Calculated properties

* trigonal La2Pd4InSn (P-3m1, trigonal): DFT (r2SCAN) nearest neighbours (Pd–In) 2.78 Å, nearest neighbours (Pd–Sn) 2.79 Å, nearest neighbours (La–Pd) 3.05 Å
* monoclinic PbHf3O8 (P2, monoclinic): DFT (r2SCAN) nearest neighbours (Hf–O) 2.03 Å, nearest neighbours (Pb–O) 2.12 Å
* Mg4Au5Ga (P4/mmm): DFT (r2SCAN) nearest neighbours (Au–Ga) 2.81 Å, nearest neighbours (Mg–Au) 2.82 Å
* Y2ZnAl2 (C2/m): DFT (r2SCAN) nearest neighbours (Zn–Al) 2.56 Å, nearest neighbours (Y–Al) 3.06 Å
* orthorhombic Ta3WRu2 (Imma, orthorhombic): DFT (r2SCAN) nearest neighbours (Ta–Ru) 2.73 Å, nearest neighbours (Ta–W) 2.73 Å
* tetragonal LuNpO4 (P4/mmm, tetragonal): DFT (r2SCAN) nearest neighbours (Np–O) 2.26 Å, nearest neighbours (Lu–O) 2.31 Å
* orthorhombic C22H14Br2N2 (Pnc2, orthorhombic): r2SCAN+rVV10 nearest neighbours (C–H) 1.08 Å, nearest neighbours (C–N) 1.33 Å, nearest neighbours (C–C) 1.39 Å, nearest neighbours (C–Br) 1.90 Å
* Ba2AcNpO6 (P21/c): DFT (r2SCAN) nearest neighbours (Np–O) 2.14 Å, nearest neighbours (Ac–O) 2.49 Å, nearest neighbours (Ba–O) 2.65 Å
* trigonal MgHgUI6 (P312, trigonal): r2SCAN+rVV10 nearest neighbours (Mg–I) 2.93 Å, nearest neighbours (U–I) 3.02 Å, nearest neighbours (Hg–I) 3.64 Å
* Ca2Mg3Pd2 (C2/m): DFT (r2SCAN) nearest neighbours (Mg–Pd) 2.72 Å, nearest neighbours (Ca–Pd) 3.04 Å
* tetragonal Ca2Pt3AuSn4 (P-4m2, tetragonal): DFT (r2SCAN) nearest neighbours (Pt–Sn) 2.60 Å, nearest neighbours (Au–Sn) 2.70 Å, nearest neighbours (Ca–Sn) 3.47 Å
* tetragonal Sr4CaFe5O15 (P4/m, tetragonal): r2SCAN+U nearest neighbours (Fe–O) 1.90 Å, nearest neighbours (Ca–O) 2.67 Å, nearest neighbours (Sr–O) 2.70 Å